Task: estimate the hybrid DFT (HSE06) result for MgGeP2 (I-42d) (+2% biaxial strain in the (001) plane).
Answer: effective mass of electrons 0.35 m_e

Q: What does WC give for AgHF2 (P63/mmc) (+1.6% biaxial strain in the (0001) plane)?
A: The effective mass of electrons is 0.58 m_e.

Task: estimate the DFT (LDA) result for tetragonal CS₂ (P4₂/mnm) (at p = 1 GPa).
Answer: effective mass of electrons 0.73 m_e

Task: estimate the DFT (PBEsol) result for tetragonal BaLi₂GeS₄ (I4̄2m).
Answer: effective mass of electrons 0.42 m_e

Task: estimate the rev-vdW-DF2 result for triclinic C₄H₈N₃O₄As (P1) (remark: doubtful).
Answer: effective mass of electrons 5.03 m_e

Task: estimate the LMBJ result for GaAlBSb3 (Cc) (P1 order with 71% unlike pairs).
Answer: effective mass of electrons 0.30 m_e

Task: estimate the r2SCAN+rVV10 result for orthorhombic CI₃F (Pnma) (remark: doubtful).
Answer: effective mass of electrons 1.75 m_e

Task: estimate the DFT (PBEsol) result for trigonal CsTlZn₂P₂ (P3̄m1) (remark: doubtful: the gap is so narrow that the bands may be inverted).
Answer: effective mass of electrons 0.25 m_e

Task: estimate the HSE06+D3 result for monoclinic TeAsBr (C2/m) (in the TeAsI lattice).
Answer: effective mass of electrons 0.32 m_e

Q: What does r2SCAN+rVV10 give for orthorhombic C₃H₅N₃O₈ (Cmc2₁) (biaxially strained by -1.5% in the (001) plane) (remark: doubtful)?
A: The effective mass of electrons is 6.22 m_e.

Task: estimate the DFT (PBEsol) result for trigonal MgZn₅S₄Se₂ (P3m1) (at p = 4 GPa).
Answer: effective mass of electrons 0.17 m_e

Q: What does GLLB-SC give for beta-tridymite SiO₂ (+1.2% [11̄00]/[0001] shear strain)?
A: The effective mass of electrons is 0.62 m_e.
In experiments on SiO2 (amorphous), the electron mass is 0.5 m_e (film, tunnelling effective mass, thermally grown thin oxide, Fowler-Nordheim tunnelling).